compound  symmetry  system  observed  method  result
Ba4CrF10  I4  -  -  r²SCAN+U  crystallographic density Dx 4.36 g/cm^3
NaCuFe2O4  P21  -  -  r²SCAN+rVV10  crystallographic density Dx 3.96 g/cm^3; formation energy with respect to competing phases 89 meV/atom; cohesive energy (E_coh) 4.77 eV per atom
O7V4  P21/c  -  -  r²SCAN+U  crystallographic density Dx 4.42 g/cm^3; formation energy with respect to competing phases 91 meV/atom; N(EF) 0.22 per eV per atom
Hg3PtSr6  Immm  -  -  DFT-r2SCAN  crystallographic density Dx 6.38 g/cm^3; formation energy with respect to competing phases 27 meV/atom; cohesive energy (E_coh) 2.33 eV per atom; N(EF) 0.65 per eV per atom
Ir2V  Pnma  -  -  DFT-r2SCAN  crystallographic density Dx 17.43 g/cm^3; formation energy with respect to competing phases 60 meV/atom; cohesive energy (E_coh) 6.82 eV per atom; N(EF) 0.70 per eV per atom
Li4O8Si3  P-4  -  -  DFT-r2SCAN  crystallographic density Dx 2.61 g/cm^3; formation energy with respect to competing phases 57 meV/atom; cohesive energy (E_coh) 5.61 eV per atom
Ag2FeO4  Fddd  -  -  DFT-PBE  crystallographic density Dx 5.63 g/cm^3; formation energy with respect to competing phases 0 meV/atom; cohesive energy (E_coh) 3.78 eV per atom; N(EF) 0.15 per eV per atom
LiMnVO4  Cmcm  -  -  DFT-PBE  crystallographic density Dx 3.69 g/cm^3; formation energy with respect to competing phases 2 meV/atom; cohesive energy (E_coh) 5.47 eV per atom
BeSiZr  I41md  -  BeSiZr (filled NiAs type, P63/mmc): density 4.95 g/cm³ (X-ray diffraction)  DFT-r2SCAN  crystallographic density Dx 4.87 g/cm^3; formation energy with respect to competing phases -102 meV/atom; cohesive energy (E_coh) 5.50 eV per atom; N(EF) 0.07 per eV per atom
EuGd3Al4  I4/mmm  -  -  DFT-PBE  crystallographic density Dx 6.17 g/cm^3; formation energy with respect to competing phases 49 meV/atom; cohesive energy (E_coh) 3.70 eV per atom; N(EF) 0.69 per eV per atom
CoPW  Pnma  -  -  DFT-r2SCAN  crystallographic density Dx 12.68 g/cm^3; formation energy with respect to competing phases 7 meV/atom; cohesive energy (E_coh) 5.73 eV per atom; N(EF) 0.37 per eV per atom
CuF4Mg  I41md  -  -  DFT-r2SCAN  crystallographic density Dx 4.13 g/cm^3; cohesive energy (E_coh) 4.33 eV per atom
NdIr2Ge2  I4/mmm  -  -  DFT-r2SCAN  crystallographic density Dx 12.32 g/cm^3; formation energy with respect to competing phases -64 meV/atom; N(EF) 0.37 per eV per atom
Ag2BaS4Si  I-42m  -  -  DFT-r2SCAN  crystallographic density Dx 4.58 g/cm^3; cohesive energy (E_coh) 4.09 eV per atom
Ta6Ni16Si7  Fm-3m  -  -  DFT-r2SCAN  crystallographic density Dx 10.67 g/cm^3; formation energy with respect to competing phases -72 meV/atom; cohesive energy (E_coh) 5.97 eV per atom; N(EF) 0.59 per eV per atom
β-Ga2O3  -  -  density 5.95 g/cm³ (β), cohesive energy 4.9031 eV per atom (β, monoclinic, 0 K)  r²SCAN+rVV10  crystallographic density Dx 5.98 g/cm^3; cohesive energy (E_coh) 5.07 eV per atom
B2H7K  C2  non-spin-polarized  -  DFT-PBE  crystallographic density Dx 0.94 g/cm^3; cohesive energy (E_coh) 3.17 eV per atom
CrIr  P63/mmc  -  -  DFT-r2SCAN  crystallographic density Dx 14.73 g/cm^3; formation energy with respect to competing phases 73 meV/atom; cohesive energy (E_coh) 5.46 eV per atom; N(EF) 0.74 per eV per atom
BiGdTe3  R3m  -  -  DFT-r2SCAN  crystallographic density Dx 6.88 g/cm^3; formation energy with respect to competing phases 31 meV/atom; cohesive energy (E_coh) 3.56 eV per atom
Li2TiF6  Fddd  -  -  DFT-r2SCAN  crystallographic density Dx 2.87 g/cm^3; cohesive energy (E_coh) 4.94 eV per atom
TiOI  Pmmn  -  -  DFT-r2SCAN  crystallographic density Dx 4.75 g/cm^3; formation energy with respect to competing phases 69 meV/atom; cohesive energy (E_coh) 5.05 eV per atom
Be5MgN4  P2/m  -  -  DFT-PBE  crystallographic density Dx 2.85 g/cm^3; cohesive energy (E_coh) 5.13 eV per atom
SrGeN2  I-42d  -  -  DFT-r2SCAN  crystallographic density Dx 5.46 g/cm^3; formation energy with respect to competing phases 23 meV/atom; cohesive energy (E_coh) 4.52 eV per atom
SrSi6ON8  Imm2  -  -  DFT-r2SCAN  crystallographic density Dx 3.36 g/cm^3; formation energy with respect to competing phases 15 meV/atom; cohesive energy (E_coh) 5.95 eV per atom
Al3Gd2Zn  P63/mmc  -  -  DFT-PBE  crystallographic density Dx 6.27 g/cm^3; formation energy with respect to competing phases 30 meV/atom; cohesive energy (E_coh) 3.59 eV per atom; N(EF) 0.57 per eV per atom
CaLaMnO4  P4/nmm  -  -  r²SCAN+U+rVV10  crystallographic density Dx 5.51 g/cm^3; formation energy with respect to competing phases 78 meV/atom
SrMn2O4  P21/m  -  -  r²SCAN+U+rVV10  crystallographic density Dx 5.40 g/cm^3; formation energy with respect to competing phases 51 meV/atom
Cl5CuLi4  P3m1  -  -  DFT-r2SCAN  crystallographic density Dx 2.56 g/cm^3; formation energy with respect to competing phases 31 meV/atom; cohesive energy (E_coh) 3.42 eV per atom
KMg(CO3)(HCO3)·H2O  P1  -  -  PBE0  crystallographic density Dx 2.30 g/cm^3
CsFeO8W2  P-3m1  -  -  r²SCAN+U  crystallographic density Dx 4.94 g/cm^3; formation energy with respect to competing phases 50 meV/atom
AsHoSeTh  R3m  -  -  DFT-r2SCAN  crystallographic density Dx 9.05 g/cm^3; formation energy with respect to competing phases 31 meV/atom; N(EF) 0.50 per eV per atom
UB2N  R-3m  -  -  DFT-r2SCAN  crystallographic density Dx 10.32 g/cm^3; formation energy with respect to competing phases 216 meV/atom; cohesive energy (E_coh) 6.48 eV per atom; N(EF) 0.44 per eV per atom